compound, symmetry, system, method, remark, ²⁹Si isotropic hyperfine coupling constant [MHz], ²⁹Si anisotropic hyperfine parameter b (with A∥ = a + 2b) [MHz]
4H-SiC, -, "complex of a Mg atom occupying a Si lattice site and a vanadium atom occupying a Si lattice site, 4H polytype, charge -2, spin 1/2, on the quasi-cubic site of Si and the quasi-cubic site of Si, about C1 symmetry, nucleus: Si with 4 C at 1.81 to 1.90 Å, 3.1 Å from the atom with the most spin", DD-PBE0 on HSE06 geometries, the isotropic part lacks core polarization, -28.6, -1.75
α-quartz SiO2, "P3_221, no. 154", "Os atom occupying a Si lattice site (Os_Si), charge +2, spin 1, about C2 symmetry, nucleus: Si with 4 O at 1.58 to 1.74 Å, 3.25 Å from the atom with the most spin, mean of 2 alike", HSE06 hybrid DFT, the ground state is unsure; the isotropic part lacks core polarization, -5.46, -1.05
diamond cubic Si, -, "Pt–Sb complex (Pt_Si–Sb_Si), charge 0, spin 1/2, about Cs symmetry, nucleus: Si with 1 Pt at 2.30 Å and 3 Si at 2.32 to 2.41 Å, 2.3 Å from the atom with the most spin, mean of 2 alike", PBEsol on HSE06 geometries, "rough, as it's sensitive to the k-mesh; the isotropic part lacks core polarization", -7.54, -3.64
ZrSiO4, I41/amd, "P on Si's site, charge 0, spin 1/2, about Cs symmetry, nucleus: Si with 4 O at 1.61 to 1.63 Å, 3.67 Å from the atom with the most spin, mean of 2 alike", PBEsol on HSE06 geometries, this charge is never the stable one; not a gapped ground state in this method; the isotropic part lacks core polarization, -0.26, -0.53
zinc-blende Si0.5Ge0.5, -, "P–O complex (P_Ge–O_i), an ordered alloy, charge 0, spin 1/2, about Cs symmetry, nucleus: Si with 1 P at 2.32 Å and 3 Ge at 2.37 to 2.41 Å, 2.32 Å from the atom with the most spin, mean of 2 alike", HSE06 hybrid DFT, this charge is never the stable one; probably depends on the cell's size; sensitive to the k-mesh; the isotropic part lacks core polarization, -66.6, -5.67
sinoite (Si2N2O), -, "Mn atom occupying a Si lattice site (Mn_Si), charge 0, spin 3/2, about C1 symmetry, nucleus: Si with 1 O at 1.62 Å and 3 N at 1.71 to 1.73 Å, 3.03 Å from the atom with the most spin", HSE06 hybrid DFT, the isotropic part lacks core polarization, -5.68, -0.89